First-principles data

Q: What does r2SCAN with spin–orbit coupling give for hexagonal CuAuAl2O4 (#187) (remark: The undoped crystal's own electrons and holes change the coefficient by 10 μV/K or more up to 10¹⁸ per cm³ at 900 K, and the second set's often at heavier doping and lower temperature too. Those values hang on the gap, and on giving electrons and holes the same relaxation time. r2SCAN usually makes a gap too narrow. HSE06 gives these bands a gap of 2.11 eV)?
A: The Seebeck coefficient α at 600 K without doping is 23 μV K⁻¹.

Task: estimate the r²SCAN result for the 197Au Mössbauer spectrum of tetragonal Mg2Au2In (#127).
Answer: electric quadrupole splitting at the gold nucleus -1.20 mm/s, principal EFG component Vzz at the Au site -10.2 ×10²¹ V/m² and Au-site field-gradient asymmetry parameter 0.82

Task: estimate the r2SCAN+U result for CsFeMo2O8 (P-3) (at 300 K).
Answer: % of heat-carrying phonon scattering from 4ph processes 13 and coherence contribution to lattice thermal conductivity in percent 20

Q: What does r²SCAN give for orthorhombic Cr3Ni13 (#38)?
A: The distance between nearest nickel atoms is 2.45 angstrom and the NN Cr–Ni separation is 2.46 angstrom.

Task: estimate the r²SCAN result for trigonal MgHfPt2Al2 (#164).
Answer: magnitude of the Hf quadrupole coupling constant 568 MHz, highest ν_NQR(Hf) 122 MHz, principal EFG component Vzz at the Pt site 31.3 ×10²¹ V/m² and Pt-site field-gradient asymmetry parameter 0.00

Q: What does r²SCAN give for tetragonal Fr2IrF6 (#139)?
A: The Ir spin moment magnitude (with SOC) is 0.04 μ_B and the total spin moment (SOC included) is 0.08 μB per formula unit.

Q: What does r²SCAN give for cubic Ni20Sn3B6 (#225)?
A: The lowest plasmon energy ħω_pl is 19.21 eV.

Task: estimate the r2SCAN with spin–orbit coupling result for CaMnNiAs2 (I-4m2).
Answer: Mn orbital magnetic moment (spin quantization axis along c) 0.015 μ_B, As orbital magnetic moment (spin quantization axis along c) 0.001 μ_B, m_orb(Mn) for M ∥ a 0.017 μ_B and m_orb(As) for M ∥ a 0.003 μ_B

Q: What does r2SCAN with spin–orbit coupling give for monoclinic Y2Mn2B2C (#12)?
A: The orbital moment of Y with magnetisation in the [0.92 0 1] direction is -0.002 μ_B, the orbital moment of Mn with magnetisation in the [0.92 0 1] direction is 0.024 μ_B, the orbital moment of Y with magnetisation in the [−0.11 0 1] direction is -0.004 μ_B and the orbital moment of Mn with magnetisation in the [−0.11 0 1] direction is 0.002 μ_B.

Task: estimate the r²SCAN result for NaAlGe (P4/nmm).
Answer: longitudinal wave velocity vl 4.91 km s⁻¹, shear wave velocity 2.88 km s⁻¹ and Debye temperature θD 342 K

Q: What does r2SCAN with spin–orbit coupling give for tetragonal YVMnSi2 (#119)?
A: The Y orbital magnetic moment (spin quantization axis along c) is -0.005 μ_B, the Mn orbital magnetic moment (spin quantization axis along c) is 0.016 μ_B, the m_orb(Y) for M ∥ a is -0.007 μ_B and the m_orb(Mn) for M ∥ a is 0.014 μ_B.

Q: What does r²SCAN give for orthorhombic Mg8Pd2Au (#71)?
A: The principal EFG component Vzz at the Au site is 12.0 ×10²¹ V/m², the Au-site field-gradient asymmetry parameter is 0.80, the magnitude of the Au quadrupole coupling constant is 158 MHz and the highest ν_NQR(Au) is 87.0 MHz.

Q: What does r²SCAN give for the 197Au Mössbauer spectrum of cubic LaAu4Sb (#216)?
A: The electric quadrupole splitting at the gold nucleus is -2.42 mm/s, the principal EFG component Vzz at the Au site is -22.8 ×10²¹ V/m² and the Au-site field-gradient asymmetry parameter is 0.00.

Q: What does r2SCAN+rVV10 with HSE06 band edges give for Pnma NiGe(001) on I-43d Bi4Si3O12(100) (remark: this method failed a lab check: a barrier's change between two metals on one substrate)?
A: The φBn is 1.85 eV.

Task: estimate the r²SCAN result for the 193Ir Mössbauer spectrum of rhombohedral La8Ir3Au3N (#166).
Answer: electric quadrupole splitting at the iridium nucleus 0.80 mm/s, principal EFG component Vzz at the Ir site 5.08 ×10²¹ V/m² and Ir-site field-gradient asymmetry parameter 0.35

Task: estimate the r²SCAN result for hexagonal CaIr3Ge2 (#191).
Answer: principal EFG component Vzz at the Ir site 11.9 ×10²¹ V/m² and Ir-site field-gradient asymmetry parameter 0.13

Q: What does r²SCAN give for cubic Co2FeS4 (#227)?
A: The Néel temperature is 178 K, the TMF is 254 K, the asymptotic Curie temperature is -290 K, the spin wave (SW) bandwidth WSW is 38 meV, the maximum magnon velocity v_max is 24 km s⁻¹ and the lowest magnon propagation speed is 8.6 km s⁻¹.

Task: estimate the r2SCAN+rVV10 result for PuCl2F (R3m).
Answer: electron density-of-states effective mass 19 m_0, CB effective density of states at room temperature 2.1e+21 cm⁻³, opposite-spin CB edge relative to the overall CB minimum 1.58 eV, mh 26 m_0, effective hole mass for density of states calculations 11 m_0 and effective density of states in the valence band at room temperature 9.6e+20 cm⁻³

Q: What does r2SCAN with spin–orbit coupling give for tetragonal Hf2CoIr (#123)?
A: The Hf orbital magnetic moment (spin quantization axis along c) is -0.021 μ_B, the Ir orbital magnetic moment (spin quantization axis along c) is 0.032 μ_B, the m_orb(Hf) for M ∥ a is -0.004 μ_B and the m_orb(Ir) for M ∥ a is 0.024 μ_B.

Q: What does r2SCAN with spin–orbit coupling give for monoclinic Sc4Fe2In5 (#10)?
A: The orbital moment of Fe with magnetisation in the [0.65 0 1] direction is 0.052 μ_B and the μ_orb of Fe (spins ∥ b) is 0.050 μ_B.

Q: What does r²SCAN give for tetragonal ordered CuGa0.5Al0.5S2 (#82)?
A: The polaron mass for holes is 1.2 m_0.

Q: What does r2SCAN+U give for eldfellite (NaFe(SO4)2) (at 300 K)?
A: The % of heat-carrying phonon scattering from 4ph processes is 11 and the coherence contribution to lattice thermal conductivity in percent is 16.

Task: estimate the r2SCAN+rVV10 shifted to the HSE06 gap result for triclinic C22H14N2 (#2).
Answer: reciprocal dispersive power 12

Q: What does r²SCAN give for orthorhombic Ag2AuSbS4 (#31)?
A: The principal EFG component Vzz at the Au site is -40.7 ×10²¹ V/m², the Au-site field-gradient asymmetry parameter is 0.26, the magnitude of the Au quadrupole coupling constant is 539 MHz and the highest ν_NQR(Au) is 272 MHz.

Q: What does r²SCAN give for cubic Cs2Sr2(CO3)3 (#199)?
A: The one-dimensional r.m.s. amplitude of vibration of cesium atoms at 0 K is 0.046 angstrom, the one-dimensional r.m.s. amplitude of vibration of strontium atoms at 0 K is 0.045 angstrom, the one-dimensional r.m.s. amplitude of vibration of carbon atoms at 0 K is 0.057 angstrom and the one-dimensional r.m.s. amplitude of vibration of oxygen atoms at 0 K is 0.076 angstrom.

Q: What does r2SCAN+U+rVV10 shifted to the HSE06 gap give for K6Co3Cl14 (P1)?
A: The refractive index (589 nm, 43° from c) is 1.89, the refractive index n for 589 nm light polarised nearly perpendicular to (010) is 2.02 and the refractive index n at 43° from [100] (λ = 589 nm) is 2.03.

Q: What does r²SCAN give for tetragonal VWCr2 (#123)?
A: The G-modulus is 86.1 GPa, the Young's modulus of elasticity is 225 GPa and the universal anisotropy factor AU is 0.79.

Q: What does r²SCAN give for YCr2S4 (Imma)?
A: The Néel temperature is 47 K and the TMF is 106 K.

Task: estimate the r2SCAN with spin–orbit coupling result for tetragonal Fe2Zn3 (#139).
Answer: Fe orbital magnetic moment (spin quantization axis along c) 0.051 μ_B and m_orb(Fe) for M ∥ a 0.060 μ_B

Q: What does r2SCAN+rVV10 give for ZrCl3 (P63/mcm)?
A: The unit-cell parameter a is 6.343 angstrom and the lattice constant c is 6.016 angstrom.
Measurements on it find a = 6.36 Å (β-TiCl3 type, X-ray diffraction).

Task: estimate the r2SCAN+U shifted to the HSE06 gap result for triclinic HgCrF6 (#2).
Answer: refractive index in the long-wavelength limit 1.72, electronic dielectric constant 2.95, refractive index at 589 nm 1.76, double refraction at long wavelengths 0.128, birefringence at 589 nm 0.159 and reciprocal dispersive power 18

Q: What does r2SCAN with HSE06 band edges give for the tantalum self-interstitial in triclinic Bi3TaO7 (#2) (in the growth that favours it most) (remark: further charges may be stable)?
A: The defect formation energy at mid-gap is 3.31 eV.